Simulation summary

| compound | space group | case | theory | remark | result |
|---|---|---|---|---|---|
| gaseous RuS2 | - | name: ruthenium disulfide | PBE0-D3(BJ)//ωB97X-D3(BJ) | not checked against measurements; the double hybrid and the other functionals disagree; a ground state's spin is unsure | vertical ionisation energy (VIE) 8.67 eV |
| sixth intermediate in the aqueous cleavage of the Si-N bond of Si(NH2)2(OH)-NHSiH3 (a cluster model of silicon nitride) by water (helped by acetic acid) | - | 3 further explicit waters, etchant at 1 mol/L, associative path; at this point: adduct | B3LYP-D4/C-PCM | - | Si-N bond distance (bond to the leaving group) 1.996 Å |
| ZrO2 (Pca2₁) doped with Ti at 6.25% of the cation sublattice | - | (111) film at -2% biaxial strain, one quasi-random Zr30Ti2O64 cell, uniform polarization reversal with oxygen crossing the cation planes, through Pbcm | r2SCAN | not checked against measurements | ferroelectric switching barrier 112.1 meV per formula unit; E_reversed − E_initial (dopants fixed in place) -4.8 meV per formula unit; spontaneous polarization Ps (half the switched charge along c) 67.4 μC/cm² |
| a-Si3N4 (4.3 NH2/nm², 4.3 NH/nm²) vs. a-SiO2 (4.1 OH/nm²) | - | initial uptake of HfCl4 after the inhibitor butanal (100 Pa; a full layer wherever it stays), precursor at 10 Pa | transition-state theory on r2SCAN+rVV10 (no better than guessing on published processes) | this method missed its lab check on sticking probabilities; first steps on ideal surfaces, not a film's selectivity; one patch of a glass that a learned potential made; the slab has a lower form; this approach missed its lab check on selectivity | decadic logarithm of the uptake rate ratio r(Si3N4)/r(SiO2) at 150 °C 0.0; decadic logarithm of the uptake rate ratio r(Si3N4)/r(SiO2) at 250 °C 0.0; decadic logarithm of the uptake rate ratio r(Si3N4)/r(SiO2) at 350 °C 0.0 |
| unsupported 6-cation-layer HfO2 (101) slab cleaved from the tetragonal P42/nmc phase | - | indexed on a 3.6 × 3.6 × 5.2 Å cell, bare, doped with 2 Nd for Hf and 1 O vacancy per 45 Å² cell, dopants in the outermost cation layer | r2SCAN on r2SCAN+rVV10 geometries | the same calculation in r2SCAN+rVV10 missed its lab check; the doped film is only metastable; includes the doped film's leaving its phase with the dopants in the middle | segregation energy from the film's middle (negative if favorable) -0.367 eV per Nd |
| amorphous In-Ga-Zn oxide (In:Ga:Zn = 4:2:3) | - | O atom (bonded to 2 In and 2 Ga; to 1 In and 2 Ga without the defect; 3.97 Å from the defect) at an O vacancy (charge +2; the missing O was bonded to 1 In, 2 Ga and 1 Zn; nearest metals In at 2.2 Å, Ga at 2.2 Å, Ga at 2.4 Å, Zn at 3.1 Å and Ga at 3.2 Å) | LAK on r2SCAN geometries | such values missed their lab check; a learned potential made the glass; the structure isn't a minimum in HSE06 | ¹⁷O quadrupole coupling constant (C_Q) 3.56 MHz |
| amorphous SiO2 with 4.1 OH per nm² | - | reaction O-H* + Ru(EtCp)(NC4H4) → O-Ru(NC4H4)* + EtCpH (Ru(EtCp)(NC4H4) = (ethylcyclopentadienyl)(pyrrolyl)ruthenium), 1.45 nm² cell, gas at 10 Pa | transition-state theory on r2SCAN+rVV10 | this method missed its lab check on sticking probabilities; a lower path may exist; one patch of a glass that a learned potential made; the adsorbed and transition states count from slightly different forms of the surface; the reference surface relaxed to a lower form; the slab has a lower form; with estimated vibrations | log10 of the pre-exponential factor for the reaction from the adsorbed state in s⁻¹ at 250 °C 12.6; log10 k_fwd (k_fwd in s⁻¹, adsorbed reactant) at 250 °C -5.6 |
| non-crystalline SiC hydrogenated to 42 at.% H (cell formula Si40C44H60) | - | one Xe atom | PBE0-D3(BJ) on r2SCAN+rVV10 geometries | not checked against measurements; the glass is a bond-switching model; in some cells the top is approximate, as no saddle converged | median permeation barrier over 5 cells (highest point on the lowest-barrier path through the glass, relative to the free gas) 3.33 eV; median of ETS − E_min for diffusion over 5 cells (TS: highest point of the easiest path through the glass, min: lowest-energy site) 3.09 eV |
| diamond cubic Si | Fd-3m | interstitial B, charge 0, spin 1/2, about Cs symmetry, nucleus: Si with 4 Si at 2.34 to 2.35 Å, 3.48 Å from the atom with the most spin, mean of 2 alike | HSE06 | this charge is never the stable one | spin density integrated over the atom's Voronoi cell 0.034 electrons; atomic s spin population ρs (PAW sphere) 0.003 electrons; l = 1 component of the spin population in the atom's PAW sphere 0.008 electrons; atomic d spin population ρd (PAW sphere) 0.002 electrons |
| reaction Rh(acac)3(g) → Rh(s) + 27/4 C(s) + 3 CO2(g) + 21/4 CH4(g) | - | acac: acetylacetonate | RPBE//rev-vdW-DF2 | this method missed its lab check, putting depositions too far uphill | ZPE-uncorrected reaction energy (electronic energies only) -4.95 eV; Gibbs free energy of reaction at 200 °C and 1 bar partial pressure of each gas -10.05 eV; Gibbs free energy of reaction at 300 °C and 1 bar partial pressure of each gas -11.01 eV; Gibbs free energy of reaction at 400 °C and 1 bar partial pressure of each gas -11.94 eV |
| the gas-phase dissociative electron attachment e⁻ + Se(vinyl)2 → Se(vinyl) + C2H3⁻ | - | - | CCSD(T)//ωB97X-D3(BJ) | not checked against measurements | thermochemical onset at 0 K 2.36 eV |
| non-polar orthorhombic (Pbcn) HfO2 with Si on 6.25% of the cation sites | - | clamped to the polar phase's (001) plane at 0% biaxial strain, in its own lowest orientation, one quasi-random Hf30Si2O64 cell | r2SCAN+rVV10 | - | mean atomic charge of Si from Bader analysis 3.29 e; mean atomic charge of Hf from Bader analysis 2.75 e; mean atomic charge of O from Bader analysis -1.39 e |
| low-density a-InGaZnO4 (ρ = 5.24 g/cm³) | - | O atom (neighbours Ga at 1.83 Å (which has 4 O), Ga at 1.89 Å (5 O), Ga at 1.95 Å (5 O)), defect-free, quenched sample 1 | r2SCAN | not checked against measurements; a learned potential made the glass | initial-state O 1s binding energy relative to the average for oxygen in the defect-free film -0.06 eV |
| rock salt Al0.67Sc0.33N with Zn on 18.8% of the cation sites and compensating vacancies on 6.25% of the N sites | - | stress-free, one quasi-random Al23Sc16Zn9N45 cell | r2SCAN+rVV10 | - | mean atomic charge of Al from Bader analysis 2.51 e; mean atomic charge of Sc from Bader analysis 1.88 e; mean atomic charge of Zn from Bader analysis 1.07 e; mean atomic charge of N from Bader analysis -2.17 e |
| wurtzite GaN | P63mc | N–N complex (N(i)–N(i)), in its lowest form at each charge | DD-r2SCAN | not checked against measurements | trap level Et − Ev (2+/+) 1.91 eV; shift per unit pressure of the (+2/+1) defect level measured from the valence band edge, ET − EV -8 meV/GPa; rate of change with pressure of EC − ET for the (+2/+1) level 45 meV/GPa |
| Li2SiZn | P63/mmc | r2SCAN structure | PBEsol | - | Sharvin conductance per unit area through the (0001) plane 0.0821 ×10¹⁵ S/m²; Sharvin conductance per unit area through the (10-10) plane 0.231 ×10¹⁵ S/m²; Sharvin conductance per unit area through the (11-20) plane 0.231 ×10¹⁵ S/m²; Sharvin conductance per unit area through the (10-11) plane 0.216 ×10¹⁵ S/m² |